Calculated properties

| compound | space group | theory | remark | result |
|---|---|---|---|---|
| Co6GaGe | P4/mmm | r2SCAN | - | max. atomic moment 2.00 μ_B; μ0M 1.193 T; magnitude of the spin polarisation of the Fermi-level density of states 13 %; E(lowest non-FM order) − E(FM) 96 meV per magnetic atom |
| monolayer ZrNCl on RuO2(110) | - | r2SCAN+rVV10 with HSE06 band edges | this method failed a lab check: a barrier's change between two contacts, against spectra | Schottky barrier height for electrons 0.873 eV; Schottky barrier height for holes 2.01 eV |
| P-3m1 MgO2H2(0001) on Pnma Sr2Ge(100) | - | r2SCAN+rVV10 | - | separation work 0.898 J/m²; minimum interfacial distance 2.44 Å; dipole potential step across the interface -2.20 eV |
| Rh (111) on KNdTe2 (10-14), lattice match 3 | - | r2SCAN+rVV10 | this method failed a lab check: work of separation | separation work 1.76 J/m² |
| Ni2Si (001) on SnSe2 (0001) | - | r2SCAN+rVV10 | this method failed a lab check: work of separation | separation work 1.55 J/m² |
| WSe2 (0001) on BaS3 (100) | - | r2SCAN+rVV10 | - | separation work 0.250 J/m²; minimum interfacial distance 3.08 Å; dipole potential step across the interface -0.0482 eV |
| BiGaO3 (001)/Si (110) heterojunction | - | r2SCAN+rVV10 with HSE06 band edges | - | valence-band edge of BiGaO3 above that of Si -1.80 eV; conduction-band edge of BiGaO3 above that of Si 0.0226 eV |
| GaAs/In0.625Al0.0625Ga0.3125As0.625P0.375, strained to GaAs (001) | - | HSE06 with spin–orbit coupling | - | conduction-band edge of In0.625Al0.0625Ga0.3125As0.625P0.375 above that of GaAs -0.232 eV; valence-band edge of GaAs above that of In0.625Al0.0625Ga0.3125As0.625P0.375 0.0184 eV; theoretical band gap of GaAs 1.30 eV; theoretical band gap of In0.625Al0.0625Ga0.3125As0.625P0.375 1.09 eV |
| Sb/AlGaSb2 (110) Schottky junction | - | r2SCAN with HSE06 band edges | this method failed a lab check: a barrier's change between two contacts on one III–V crystal; this method failed a lab check: a barrier's change between two nitrides or other such compounds on Si or Ge | Schottky barrier height for electrons 0.482 eV; Schottky barrier height for holes 0.366 eV |
| CaTe (100) on BaSnO3 (100) | - | r2SCAN+rVV10 | - | separation work 0.977 J/m²; minimum interfacial distance 2.32 Å; dipole potential step across the interface 0.289 eV |
| Bi2TeO6 (010)/GaP (100) heterojunction | - | r2SCAN+rVV10 with HSE06 band edges | - | valence-band edge of Bi2TeO6 above that of GaP -0.919 eV; conduction-band edge of Bi2TeO6 above that of GaP -0.166 eV |
| TiNb3O6 (10-11)/CuGaSe2 (110) heterojunction | - | r2SCAN+rVV10 with HSE06 band edges | - | valence-band edge of TiNb3O6 above that of CuGaSe2 -0.336 eV; conduction-band edge of TiNb3O6 above that of CuGaSe2 -0.352 eV |